Simulation summary

formula  symmetry  case  method  remark  result
SiCl2F* → SiClF* + Cl* on the Si-terminated tetragonal WSi2(112) surface  -  -  harmonic transition-state theory on rev-vdW-DF2  this method missed its lab check on barriers; the saddle has no imaginary mode on a rigid slab; the surface itself rearranges  log10 of the forward rate coefficient in s⁻¹ at 200 °C 10.9; log10 of the forward rate coefficient in s⁻¹ at 300 °C 11.1; log10 of the forward rate coefficient in s⁻¹ at 400 °C 11.3; log10 of the reverse rate constant in s⁻¹ at 300 °C, per site at unit coverages 8.4
Al  Fm-3m, cubic  substitutional iridium  PBEsol + defect scattering theory  -  dρ_0/dc (c → 0) 4.53 μΩ cm per at.%
mixed adlayer of H2S, SH and H on sphalerite-structure ZnS(110), formed by adsorbing one molecule per top-layer Zn and dissociating a third of the molecules  -  band of the torsion of SH bonded to Zn (mixed with the bend of SH bonded to three Zn; the higher in wavenumber of 2 such; one mode per cell), in-plane cell area of 1.2 nm²  GGA-PBEsol  not checked against measurements; rough, from few k-points  IR intensity per cell summed over both in-plane directions 120 km/mol
sulfur adatom on amorphous Al2O3 with a surface OH density of 7.2 per nm²  -  coverage of 0.90 nm⁻²  r2SCAN+rVV10  one small patch, and a learned potential made the glass; the surface is metastable, as it has a lower form; at best metastable, as a reacted form is lower in r2SCAN+rVV10  surface deformation energy 0.60 eV; ΔE_int of the deformed adsorbate and slab -2.15 eV; E_c^nl contribution to E_ads -0.15 eV; ΔZPE of adsorption 0.04 eV; highest normal-mode wavenumber of the adsorbate in the harmonic approximation 624 cm-1
gas-phase conversion of SiH4 to SiH3I via protonolysis by HI with release of H2  -  -  ωB97X-D3(BJ)  -  reacting Si-H bond length in reactant 1 1.48 Å; Si–H Mayer bond order in the first reactant (reacting bond) 0.96; Hirshfeld stockholder charge of the first reactant's silicon atom 0.29 e; separation between the H and I atoms of the second reactant's reacting bond 1.61 Å; Mayer bond order of the reacting H-I bond in the second reactant 0.99
unsupported 6-cation-layer slab model of the brookite TiO2 (001) surface  -  indices referred to a 9.2 × 5.4 × 5.1 Å cell, 2 O adsorbed as peroxide per 50 Å² surface cell on each side  one-shot HSE06 on r2SCAN+rVV10 orbitals and geometries  not checked against measurements  specific surface energy (mean of both faces, relative to the crystal and free O2 at 0 K) 1.5 J/m²; E_ads per O bound as peroxide (vs. bare film + O2, negative if favorable) 0.871 eV; ΔIP vs. bare film (bulk VBM reference, mean of both surfaces) 0.23 eV
octafluorocyclobutane adsorbed on Si(110), with one H on each top Si atom  -  undissociated, 0.80 molecules/nm²  HSE06-D3//r2SCAN+rVV10  not checked against measurements  adsorption energy (negative if bound) -0.23 eV
gaseous RuF3(NH2)⁻  -  quartet, anion of: amidotrifluororuthenium  ωB97X-D3(BJ)  -  ZPE 0.839 eV; lowest vibrational frequency in the harmonic approximation 119 cm-1; highest vibrational frequency in the harmonic approximation 3688 cm-1
Pca2_1 Hf0.5Zr0.5O2:Mg with 3.12% Mg on the cation sublattice and 1.56% compensating plus 3.12% uncompensated V_O on the O sublattice  -  fully relaxed, one Zr16Hf15MgO61 special quasirandom structure (SQS), single-domain, x_1 along the long axis and x_3 along P, with P referenced to fluorite  GGA-PBEsol  not checked against measurements  second-order elastic constant C44 73 GPa; second-order elastic constant C55 75 GPa; second-order elastic constant C66 110 GPa
electron-attachment-induced cleavage of vapor-phase GeHCl2 into neutral GeCl2 and the atomic hydrogen anion  -  -  CCSD(T)//ωB97X-D3(BJ)  not checked against measurements  thermodynamic threshold (T = 0 K) 0.57 eV
wurtzite Zn0.67Mg0.33O with uncompensated vacancies on 6.25% of the O sites  -  stress-free, one quasi-random Zn32Mg16O45 cell  HSE06 on r2SCAN+rVV10 geometries  this method missed its lab check  computed E_g (counting any defect levels) 3.5 eV
amorphous SiO2 surface bearing 4.1 OH groups per nm²  -  reaction O-H* + Ta(NMe2)5 → O-Ta(NMe2)4* + HNMe2 (Ta(NMe2)5 = pentakis(dimethylamido)tantalum) at a full inhibitor layer of acetic acid (bound by AcOH + OH* → C2H3O2* + H2O; 3.4 per nm²), less one molecule per cell,, A = 1.45 nm², P = 10 Pa  transition-state theory on optB88-vdW//r2SCAN+rVV10  not checked against measurements; from a constrained structure, not a true saddle; one patch of a glass that a learned potential made; the slab has a lower form; with estimated vibrations  log10 of the site-normalized net reaction rate in s⁻¹ at 150 °C, with competing channels neglected 3.8; log10 of the site-normalized net reaction rate in s⁻¹ at 250 °C, with competing channels neglected 2.4; log10 of the site-normalized net reaction rate in s⁻¹ at 350 °C, with competing channels neglected 1.4